Simulation summary

InGaZnO4 with an amorphous structure, O atom (neighbours Ga at 1.89 Å (which has 4 O), Zn at 1.96 Å (5 O), In at 2.14 Å (4 O), Zn at 2.16 Å (5 O); 2.71 Å from the defect) at interstitial H (charge -1; as H on metal; nearest metals Zn at 1.8 Å, In at 2.0 Å, Ga at 2.8 Å, Ga at 3.1 Å and In at 3.2 Å)
functional: r2SCAN
remark: such values missed their lab check; a learned potential made the glass; usually not the lowest form at this charge
¹⁷O quadrupolar coupling constant C_Q: -3.84 MHz
EFG tensor asymmetry: 0.53